compound	system	method	remark	result
methylated a-SiO2 representing SiOCH, with surface densities of 2.8 nm⁻² for Si-CH3 and 1.4 nm⁻² for OH	reaction O-H* + AlEt3 → O-AlEt2* + C2H6 (AlEt3 = triethylaluminium), 1.45 nm² supercell	r2SCAN+rVV10	not checked against measurements; one patch of a glass that a learned potential made; the slab may have a lower form	reaction energy with the products still adsorbed, referenced to the separated reactants -2.61 eV; energy of the separated products relative to the separated reactants -2.14 eV; reaction energy including product desorption, relative to the separated reactants, with the surface annealed -2.35 eV; by-product desorption energy 0.47 eV
β-Si3N4(0001) with 6.0 OH and 6.0 NH per nm²	reaction O-H* + Ru(cymene)(chd) → O-Ru(cymene)(chd·H)* (Ru(cymene)(chd) = (1,3-cyclohexadiene)(p-cymene)ruthenium), 1.50 nm² cell	rev-vdW-DF2//r2SCAN+rVV10	not checked against measurements; the slab has a lower form	reaction energy with the products still adsorbed, referenced to the separated reactants -0.23 eV
CH3CH(CH3)OH* → CH3CH(CH3)O* + H* on Ru(0001)	-	rev-vdW-DF2	not checked against measurements	reaction energy with each species adsorbed separately -0.79 eV
Si(111), with one H on each top Si atom	etch step (*Si)GeBr3 + H(g) → *Si• + GeHBr3(g) (H• breaking the last Ge-Si back bond, from the Ge side), 1.15 nm² cell	r2SCAN+rVV10	not checked against measurements; its electronic state is in doubt	reaction energy to the adsorbed products, referenced to the separated reactants, excluding desorption -0.88 eV; E_des of the gaseous product 0.35 eV
the reaction MoO(OH)Cl2* → MoOCl2* + OH* on Mo(111)	-	r2SCAN+rVV10//rev-vdW-DF2	this method puts whole depositions too far uphill	reaction energy with each species adsorbed separately -0.05 eV
SiFI* → SiI* + F* step on ruthenium/silicon-terminated CsCl-type RuSi(110)	-	RPBE//rev-vdW-DF2	not checked against measurements	reaction energy with each species adsorbed separately 0.52 eV
clean TiN(100)	reaction MoCl5 → MoCl4* + Cl*, 1.16 nm² supercell	r2SCAN+rVV10	not checked against measurements	reaction energy with the products still adsorbed, referenced to the separated reactants -6.79 eV
reaction WCl6* + Zn* → WCl5* + ZnCl* on the W(110) surface	-	r2SCAN+rVV10//rev-vdW-DF2	this method puts whole depositions too far uphill	reaction energy with each species adsorbed separately -3.53 eV